Simulation summary

compound	case	theory	remark	removal energy (at the easiest site found, with any ligands taken from the surface) [eV]
initially unpassivated, dimerized silicon (100) in the buckled p(2×2) structure, after taking up 0.8 HBr per nm² by adsorption	removal of one surface atom as SiBr(g), 1.18 nm² surface cell	rev-vdW-DF2//r2SCAN+rVV10	not checked against measurements; an upper bound	5.83